Simulation summary

crystal, case, method, remark, result
tetragonal P42/nmc phase of HfO2 with Si on 6.25% of the cation sublattice and charge-uncompensated vacancies on 1.56% of the O sublattice, "stress-free, one quasi-random Hf30Si2O63 cell", r2SCAN+rVV10, "the tetragonal cell is distorted, and is tetragonal only on average", volume per cation site 32.75 Å³
tetragonal (P42/nmc) ZrO2 co-doped with 6.25 at.% Al and 6.25 at.% Ta (cation basis), "clamped to the polar phase's (001) plane at +2% biaxial strain, in its own lowest orientation, one quasi-random Zr28Al2Ta2O64 cell", r2SCAN+rVV10, "the tetragonal cell is distorted, and is tetragonal only on average", volume per cation site 34.60 Å³; mean in-plane stress (positive if tensile) 5.0 GPa
polar Pca2₁ Hf0.5Zr0.5O2 containing B on 12.5% of cation sites together with compensating O-site vacancies on 3.12% of O sites, "stress-free, one quasi-random Hf14Zr14B4O62 cell, lowest unconstrained path found for polarization reversal in 32 formula units", r2SCAN+rVV10, -, volume per cation site (at the transition state) 33.49 Å³; calculated band gap (at the transition state) 4.30 eV
antipolar orthorhombic (Pbca) ZrO2, stress-free, r2SCAN+rVV10, -, volume per cation site 33.64 Å³
Sc-substituted GaN in the rocksalt structure (Sc cation-site fraction 37.5%), "stress-free, one quasi-random Ga30Sc18N48 cell", r2SCAN+rVV10, -, volume per cation site 20.26 Å³
wurtzite AlN with La on 8.33% of the cation sites, "(0001) film at +1% biaxial strain, one quasi-random Al44La4N48 cell, uniform polarization reversal through the layered hexagonal structure", r2SCAN+rVV10, -, volume per cation site (at the transition state) 20.74 Å³; c/a ratio (at the transition state) 1.446; calculated band gap (at the transition state) 2.88 eV
polar orthorhombic (Pca21) HfO2 with Sn on 6.25% of the cation sites, "stress-free, one quasi-random Hf30Sn2O64 cell, uniform polarization reversal with oxygen crossing the cation planes, through Pbcm", r2SCAN+rVV10, -, volume per cation site (at the transition state) 32.29 Å³; calculated band gap (at the transition state) 4.50 eV
"polar Pca2₁ phase of ZrO2 with 6.25 cat.% Y and compensating vacancies on 1.56% of O sites, the Y filling adjacent cation planes perpendicular to b in turn", "stress-free, Zr30Y2O63 cell, lowest unconstrained path found for polarization reversal in 32 formula units", r2SCAN+rVV10, -, volume per cation site (at the transition state) 34.18 Å³; calculated band gap (at the transition state) 4.10 eV
"Ca/Mo co-substituted Pca2₁ ZrO2 (Ca on 3.12% of cation sites, Mo on 3.12% of cation sites)", "stress-free, one quasi-random Zr30CaMoO64 cell, uniform polarization reversal with oxygen crossing the cation planes, through Pbcm", r2SCAN+rVV10, -, volume per cation site (at the transition state) 33.15 Å³; calculated band gap (at the transition state) 2.18 eV
monoclinic P21/c Hf0.5Zr0.5O2 with 6.25% cation-site La doping and 1.56% of O sites vacant for charge compensation, "clamped to the polar phase's (001) plane at -2% biaxial strain, in its own lowest orientation, one quasi-random Hf15Zr15La2O63 cell", r2SCAN+rVV10, -, volume per cation site 34.10 Å³; mean in-plane stress (positive if tensile) -9.0 GPa
polar orthorhombic (Pca21) Hf0.5Zr0.5O2 with Ca on 3.12% of the cation sites and compensating vacancies on 1.56% of the O sites, "(111) film at -3% biaxial strain, one quasi-random Zr16Hf15CaO63 cell, uniform polarization reversal with oxygen crossing the cation planes, through Pbcm", r2SCAN+rVV10, -, volume per cation site (at the transition state) 32.04 Å³; calculated band gap (at the transition state) 3.78 eV
GaN in the B4 (wurtzite) structure, "(0001) film at -2% biaxial strain, uniform polarization reversal through the layered hexagonal structure", r2SCAN+rVV10, -, volume per cation site (at the transition state) 22.19 Å³; c/a ratio (at the transition state) 1.698; calculated band gap (at the transition state) 2.89 eV
wurtzite ZnO with Mg on 33.3% of the cation sites, "(0001) film at 0% biaxial strain, one quasi-random Zn32Mg16O48 cell, uniform polarization reversal through the layered hexagonal structure", r2SCAN+rVV10, -, volume per cation site (at the transition state) 21.25 Å³; c/a ratio (at the transition state) 1.445; calculated band gap (at the transition state) 2.37 eV
polar Pca2₁ Hf0.5Zr0.5O2 containing Sc on 12.5% of cation sites together with compensating O-site vacancies on 3.12% of O sites, "(001) film at 0% biaxial strain, one quasi-random Hf14Zr14Sc4O62 cell", r2SCAN+rVV10, -, volume per cation site 33.44 Å³; mean polar displacement of the anions from their fluorite sites 0.221 Å; mean in-plane stress (positive if tensile) 0.0 GPa
wurtzite GaN with Lu on 16.7% of the cation sites, "(0001) film at -2% biaxial strain, one quasi-random Ga40Lu8N48 cell", r2SCAN+rVV10, -, volume per cation site 23.54 Å³; c/a ratio 1.659; mean internal parameter u 0.3742; mean in-plane stress (positive if tensile) -7.4 GPa
"Y/W co-substituted Pca2₁ ZrO2 (Y on 12.5% of cation sites, W on 6.25% of cation sites)", "stress-free, one quasi-random Zr26Y4W2O64 cell", r2SCAN+rVV10, -, volume per cation site 34.46 Å³; mean polar displacement of the anions from their fluorite sites 0.271 Å
"lithium- and niobium-codoped wurtzite GaN, with 12.5% and 12.5% of cation sites occupied, respectively", "stress-free, one quasi-random Ga36Li6Nb6N48 cell", r2SCAN+rVV10, -, volume per cation site 23.24 Å³; c/a ratio 1.569; mean internal parameter u 0.3933
wurtzite AlN with Sc on 25% of the cation sites, "stress-free, one quasi-random Al36Sc12N48 cell, uniform polarization reversal through the layered hexagonal structure", r2SCAN+rVV10, -, volume per cation site (at the transition state) 21.38 Å³; c/a ratio (at the transition state) 1.293; calculated band gap (at the transition state) 2.30 eV
Ce-doped polar orthorhombic HfO2 (Pca2₁) with Ce on 6.25% of cation sites, "(111) film at 0% biaxial strain, one quasi-random Hf30Ce2O64 cell", r2SCAN+rVV10, -, volume per cation site 33.64 Å³; mean polar displacement of the anions from their fluorite sites 0.279 Å; mean in-plane stress (positive if tensile) 0.3 GPa
polar orthorhombic (Pca21) Hf0.5Zr0.5O2 with Si on 6.25% of the cation sites and uncompensated vacancies on 3.12% of the O sites, "stress-free, one quasi-random Hf15Zr15Si2O62 cell", r2SCAN+rVV10, the polar phase is strongly distorted, volume per cation site 33.34 Å³; mean polar displacement of the anions from their fluorite sites 0.207 Å
Ce-doped polar orthorhombic Hf0.5Zr0.5O2 (Pca2₁) with Ce on 6.25% of cation sites, "(111) film at +2% biaxial strain, one quasi-random Hf15Zr15Ce2O64 cell, uniform polarization reversal through the tetragonal structure", r2SCAN+rVV10, the tetragonal structure is distorted, volume per cation site (at the transition state) 34.59 Å³; calculated band gap (at the transition state) 2.46 eV
Ba-doped tetragonal (P42/nmc) HfO2 with Ba on 3.12% of cation sites and compensating vacancies on 1.56% of O sites, "clamped to the polar phase's (111) plane at +2% biaxial strain, in its own lowest orientation, one quasi-random Hf31BaO63 cell", r2SCAN+rVV10, "the tetragonal cell is distorted, and is tetragonal only on average", volume per cation site 33.80 Å³; mean in-plane stress (positive if tensile) 5.1 GPa
wurtzite AlN doped with 16.7% B on the cation sites, "(0001) film at +3% biaxial strain, one quasi-random Al40B8N48 cell, uniform polarization reversal through the layered hexagonal structure", r2SCAN+rVV10, -, volume per cation site (at the transition state) 18.92 Å³; c/a ratio (at the transition state) 1.454; calculated band gap (at the transition state) 3.59 eV
"tetragonal polymorph of ZrO2 (P42/nmc) with 12.5% of its cations replaced by La, one cation plane normal to the polar phase's b axis being filled before the adjacent one is started, and 3.12% of its O sites left vacant to balance the charge", "stress-free, Zr28La4O62 cell", r2SCAN+rVV10, "the tetragonal cell is distorted, and is tetragonal only on average", volume per cation site 34.80 Å³